Calculated properties

CaCu2SiTe3S (Pc) by r2SCAN => calculated energy gap 1.56 eV